Computed values

According to rev-vdW-DF2, an ordered monolayer of the thiol C6H6S (R-SH → RS* + ½ H2, R = phenyl) on clean TiC(100) surface (3.57 molecules per nm², 1 per cell) has an average number of bonds anchoring the adsorbate to the surface of 3 per molecule, a length of the bond between the molecule's sulfur atom and the surface carbon atom of 1.83 angstrom and a mean d(S_mol–Ti_surf) of 2.54 angstrom. At the rev-vdW-DF2 level, an ordered monolayer of the sulfonic acid C6H6O3S (R-SO3H → RSO3* + ½ H2, R = phenyl) on clean platinum (111) surface (3.75 molecules per nm², 1 per cell) (remark: includes a rearrangement of the surface) shows an average number of bonds anchoring the adsorbate to the surface of 3 per molecule and a mean d(O_mol–Pt_surf) of 2.30 angstrom. At the rev-vdW-DF2 level, an ordered monolayer of the phosphonic acid C6H7O3P (R-PO(OH)2 → RPO3H* + H*, R = phenyl, H* on a surface anion) on bare hexagonal La2O3(0001) (3.74 molecules per nm², 2 per cell) (remark: protons moved, so the layer isn't quite the equation's product; includes a rearrangement of the surface) shows an average number of bonds anchoring the adsorbate to the surface of 6 per molecule and a mean d(O_mol–La_surf) of 2.63 angstrom. According to rev-vdW-DF2, an ordered monolayer of the phosphonic acid C6H7O3P (R-PO(OH)2 → RPO3H* + H*, R = phenyl, H* on a surface anion) on unmodified ZrO2(001) in the monoclinic phase (3.73 molecules per nm², 1 per cell) (remark: includes a rearrangement of the surface) has an average number of bonds anchoring the adsorbate to the surface of 3 per molecule and a mean d(O_mol–Zr_surf) of 2.33 angstrom. At the rev-vdW-DF2 level, an ordered monolayer of C6H6O (R-OH → RO* + ½ H2, R = phenyl) on clean tungsten (110) surface (3.54 molecules per nm², 1 per cell) shows an average number of bonds anchoring the adsorbate to the surface of 5 per molecule, a length of the bond between the molecule's oxygen atom and the surface tungsten atom of 2.02 angstrom and a mean d(C_mol–W_surf) of 2.44 angstrom. According to rev-vdW-DF2, an ordered monolayer of the silanetriol C6H8O3Si (O-H* + R-Si(OH)3 → O-Si(OH)2R* + H2O, R = phenyl) on 4H-SiC(0001), with one OH on each top Si atom (4.07 molecules per nm², 2 per cell) (remark: on the hexagonally stacked one of this polytype's two terraces; the silanes aren't cross-linked) has an average number of bonds anchoring the adsorbate to the surface of 1 per molecule and a mean d(Si_mol–O_surf) of 1.67 angstrom. At the rev-vdW-DF2 level, an ordered monolayer of the phosphonic acid C7H9O3P (R-PO(OH)2 → RPO3H* + ½ H2, R = benzyl) on clean iridium (111) surface (4.49 molecules per nm², 2 per cell) shows an average number of bonds anchoring the adsorbate to the surface of 2 per molecule and a mean d(O_mol–Ir_surf) of 2.16 angstrom. According to rev-vdW-DF2, an ordered monolayer of the amine C6H7N (R-NH2 → RNH2*, R = phenyl) on clean copper (100) surface (4.51 molecules per nm², 2 per cell) (remark: not every molecule is bonded to the surface) has an average number of bonds anchoring the adsorbate to the surface of 0.5 per molecule and a length of the bond between the molecule's nitrogen atom and the surface copper atom of 2.18 angstrom. At the rev-vdW-DF2 level, an ordered monolayer of the phosphonic acid C6H7O3P (R-PO(OH)2 → RPO3H* + ½ H2, R = phenyl) on bare CoSi2(111), ending in a Si-Co-Si trilayer (3.28 molecules per nm², 2 per cell) (remark: a proton has passed between the heads, so the equation gives their average form) shows an average number of bonds anchoring the adsorbate to the surface of 1.5 per molecule and a mean d(O_mol–Si_surf) of 1.74 angstrom. According to rev-vdW-DF2, an ordered monolayer of the thiol C6H6S (R-SH → RS* + H*, R = phenyl, H* on a surface anion) on bare tetragonal SrTiO3(001), TiO2-ended (4.95 molecules per nm², 3 per cell) (remark: not every molecule is bonded to the surface; protons moved, so the layer isn't quite the equation's product) has an average number of bonds anchoring the adsorbate to the surface of 1 per molecule, a mean d(S_mol–Ti_surf) of 2.40 angstrom and a length of the bond between the molecule's carbon atom and the surface titanium atom of 2.81 angstrom. At the rev-vdW-DF2 level, an ordered monolayer of the carboxylic acid C13H26O2 (R-COOH → RCOO* + ½ H2, R = dodecyl) on clean tantalum (110) surface (5.21 molecules per nm², 2 per cell) (remark: a carboxylate has bent over, and binds through its carbon too) shows an average number of bonds anchoring the adsorbate to the surface of 8 per molecule. According to rev-vdW-DF2, an ordered monolayer of the phosphonic acid C6H2F5O3P (R-PO(OH)2 → RPO3H* + H*, R = pentafluorophenyl, H* on a surface anion) on pristine (0001) face of the α polymorph of Al2O3 (2.56 molecules per nm², 1 per cell) (remark: protons moved, so the layer isn't quite the equation's product; includes a rearrangement of the surface) has an average number of bonds anchoring the adsorbate to the surface of 3 per molecule and a mean d(O_mol–Al_surf) of 1.82 angstrom. At the rev-vdW-DF2 level, an ordered monolayer of the phosphonic acid C12H11O3P (R-PO(OH)2 → RPO3H* + H*, R = biphenyl-4-yl, H* on a surface anion) on clean AlN(10-10) surface (4.32 molecules per nm², 2 per cell) (remark: protons moved, so the layer isn't quite the equation's product; the molecules pull a cation off the surface, and may etch it) shows an average number of bonds anchoring the adsorbate to the surface of 3 per molecule and a mean d(O_mol–Al_surf) of 1.83 angstrom. At the rev-vdW-DF2 level, an ordered monolayer of the thiol C12H10S (R-SH → RS* + H*, R = biphenyl-4-yl, H* on a surface anion) on bare rutile SnO2(110) (4.66 molecules per nm², 2 per cell) (remark: sensitive to the slab's thickness) shows an average number of bonds anchoring the adsorbate to the surface of 1 per molecule and a mean d(S_mol–Sn_surf) of 2.59 angstrom. According to rev-vdW-DF2, an ordered monolayer of the phosphonic acid C6H7O3P (R-PO(OH)2 → RPO3H* + ½ H2, R = phenyl) on unpassivated (001) face of β-Mo2N (3.69 molecules per nm², 2 per cell) (remark: r2SCAN+rVV10's magnetism here may be an artefact; protons moved, so the layer isn't quite the equation's product) has an average number of bonds anchoring the adsorbate to the surface of 3 per molecule and a mean d(O_mol–Mo_surf) of 2.17 angstrom. At the rev-vdW-DF2 level, an ordered monolayer of the thiol C7H8S (R-SH → RS* + H*, R = benzyl, H* on a surface anion) on bare rutile TiO2(110) (3.49 molecules per nm², 2 per cell) (remark: sensitive to the slab's thickness; protons moved, so the layer isn't quite the equation's product) shows an average number of bonds anchoring the adsorbate to the surface of 1 per molecule and a mean d(S_mol–Ti_surf) of 2.61 angstrom.